Calculated properties

GGA-PBEsol predicts that Ba substituting for Rb in RbLuF4 (R-3m) (1 in 4) (remark: doubtful) has a net spin moment of the cell of 0.110 μB and a largest spin moment on one atom of 0.007 μB.
GGA-PBE predicts that C substituting for N (site 1 of 6) in In2AlN3 (P3m1) (1 in 18) has a net spin moment of the cell of 0.996 μB and a largest spin moment on one atom of 0.223 μB.
GGA-PBE gives a neutral missing zinc atom (v$_{\mathrm{Zn}}$) in Be$_{3}$ZnO$_{4}$ (No. 121) (+0.5% biaxial strain in the (001) plane, 32-atom supercell) a net spin moment of the cell of 2 μB and a largest spin moment on one atom of 0.288 μB.
HSE predicts that a neutral Zr vacancy in cubic BaZrO3 (Pm-3m) (40-atom cell) (remark: doubtful) has a net spin moment of the cell of 4 μB.
PBE+D3(BJ) gives a neutral missing tungsten atom (v$_{\mathrm{W}}$) in ordered W$_{0.5}$Mo$_{0.5}$SSe (No. 187) (24-atom supercell) (remark: doubtful: the moment doesn't fit the electron count, so bands are partly filled on this k-mesh) a net spin moment of the cell of 0.740 μB and a largest spin moment on one atom of 0.119 μB.
rev-vdW-DF2 gives gold on the tin site (Au$_{\mathrm{Sn}}$) (3-fold site) in Sn$_{2}$SiS$_{4}$ (No. 14) (1 out of 8) a net spin moment of the cell of 0.999 μB and a largest spin moment on one atom of 0.247 μB.
rSCAN predicts that Sn substituting for Sb in Ca4Sb2Se (P-6m2) (25% Sn) has a net spin moment of the cell of 1 μB and a largest spin moment on one atom of 0.092 μB.
GGA-PBE predicts that calcium on the strontium site (Ca$_{\mathrm{Sr}}$) in Sr$_{2}$NiTeO$_{6}$ (No. 87) (1 out of 10) (remark: not the ground state) has a net spin moment of the cell of 10 μB and a largest spin moment on one atom of 1.551 μB.
rSCAN gives a neutral missing tantalum atom (v$_{\mathrm{Ta}}$) in wolframite-type InTaO$_{4}$ (24-atom supercell) a net spin moment of the cell of 5 μB and a largest spin moment on one atom of 0.586 μB.
DFT-LDA gives titanium on the gallium site (Ti$_{\mathrm{Ga}}$) (next to 4 P) in In$_{4}$Ga$_{2}$P$_{3}$Sb$_{3}$ (No. 156) (16.7% Ti-doped) (remark: doubtful: the moment doesn't fit the electron count, so bands are partly filled on this k-mesh) a net spin moment of the cell of 1.21 μB and a largest spin moment on one atom of 0.809 μB.
r2SCAN+D3(BJ) predicts that a neutral Li vacancy (4-fold site) in alpha-LiH2N (I-4) (32-atom cell) has a net spin moment of the cell of 1 μB and a largest spin moment on one atom of 0.157 μB.
GGA-PBE predicts that a neutral missing nitrogen atom (v$_{\mathrm{N}}$) (next to 3 Al and 1 Ga) in ordered Ga$_{0.5}$Al$_{0.5}$N (No. 156) (32-atom supercell) (remark: doubtful: the moment doesn't fit the electron count, so bands are partly filled on this k-mesh) has a net spin moment of the cell of 0.540 μB and a largest spin moment on one atom of 0.045 μB.
GGA-PBEsol predicts that oxygen on the nitrogen site (O$_{\mathrm{N}}$) in ReNCl$_{4}$ (No. 79) (1 out of 4) (remark: doubtful: the moment doesn't fit the electron count, so bands are partly filled on this k-mesh) has a net spin moment of the cell of 0.853 μB and a largest spin moment on one atom of 0.538 μB.
GGA-PBE gives a neutral Al vacancy in ScAlO3 (R3c) (40-atom cell) a net spin moment of the cell of 3 μB and a largest spin moment on one atom of 0.450 μB.
GGA-PBE predicts that Bi substituting for Sn in a sheet of SnSe2 (25% Bi) (remark: doubtful) has a net spin moment of the cell of 0.089 μB and a largest spin moment on one atom of 0.008 μB.
GGA-PBE gives Se substituting for Br in RbBr (P4/mmm) (under +1% of biaxial strain in the (001) plane, 25% Se) a net spin moment of the cell of 1 μB and a largest spin moment on one atom of 0.713 μB.